Simulation summary

Calculations on Cs2TlAlCl6 (Fm-3m) (+1.5% biaxial strain in the (111) plane, other dimensions held) with TASK yield a hole mass (harmonic mean over directions) of 1.693 m_e.

With LDA, we obtain for monoclinic C5FeO5 (C2/c, #15) (under 8 GPa pressure) (remark: doubtful) a hole mass (harmonic mean over directions) of 2.820 m_e.

With r2SCAN, we obtain for rhombohedral Cd2Hg2MgS5 (R3m, #160) (under 4 GPa pressure) a hole mass (harmonic mean over directions) of 0.305 m_e.

Calculations on Al2SSe2 (I41md) with PBEsol yield a hole mass (harmonic mean over directions) of 0.479 m_e.

With rMGGAC, we obtain for orthorhombic Cs3NaS4 (Immm, #71) a hole mass (harmonic mean over directions) of 1.423 m_e.

Calculations on K2NiF4-type Ba2O4Sn (under 3 GPa pressure) with TASK yield a hole mass (harmonic mean over directions) of 1.712 m_e and a median energy of the optical transitions of 10.85 eV.

With r2SCAN, we obtain for cubic BaNaSbZn (F-43m, #216) (remark: doubtful) a hole mass (harmonic mean over directions) of 0.659 m_e.

With GLLB-SC, we obtain for tetragonal BrI3Na2Sn (I4mm, #107) a hole mass (harmonic mean over directions) of 0.149 m_e.

Calculations on RbKS5 (Cm) (on the lattice of RbKSe5) with N12 yield a hole mass (harmonic mean over directions) of 1.052 m_e.

With r2SCAN, we obtain for tetragonal Mg4O12TiZr3 (P4/mmm, #123) (under 2 GPa pressure) a hole mass (harmonic mean over directions) of 1.631 m_e.

With SCAN+rVV10, we obtain for tetragonal AuCs5O2Te (P4/mmm, #123) (ε_[001] = +1.5%, uniaxial) (remark: doubtful) a hole mass (harmonic mean over directions) of 1.949 m_e.

With rev-vdW-DF2, we obtain for trigonal Al2Mg2Se5 (P-3m1, #164) (under 3 GPa pressure) a hole mass (harmonic mean over directions) of 0.595 m_e.

Calculations on monoclinic Bi4In4S3Se8Te (Pm, #6) with rev-vdW-DF2 yield a hole mass (harmonic mean over directions) of 0.289 m_e.

With r2SCAN, we obtain for cubic As4S8Sn (F-43m, #216) (under 4.5 GPa pressure) a hole mass (harmonic mean over directions) of 0.656 m_e and a median energy of the optical transitions of 3.933 eV.

Calculations on BaPb2Te3 (P-3m1) (-1% biaxial strain in the (0001) plane) with PBEsol yield a hole mass (harmonic mean over directions) of 0.243 m_e, a median energy of the optical transitions of 2.802 eV, an energy relative to the unstrained cell of 1.202 meV/atom and a mean in-plane stress, positive in tension of -0.508 GPa.

With PBEsol, we obtain for monoclinic La2O7Zr2 (C2/m, #12) (remark: doubtful) a hole mass (harmonic mean over directions) of 1.610 m_e.